Calculated properties

SG4 run on cesium rubidium lithium sulfide CsRbLi₂S₂ (space group P4mm) finished: calculated VBM–CBM gap = 2.81 eV
DFT (r2SCAN) run on HfAg₂LiNaS₄ (space group P4̄2m), (001)-plane biaxial strain: +1% (remark: without LO-TO splitting) finished: maximum zone-center phonon frequency (no LO-TO splitting) = 441 cm⁻¹